Computed values

[r2SCAN+rVV10] RuOCl₂ homobilayer: work of adhesion (W_ad) = 0.270 J/m², k_s = 32.9 GPa/nm, vertical separation Δz from the lower layer's top atom to the upper layer's bottom atom = 2.43 Å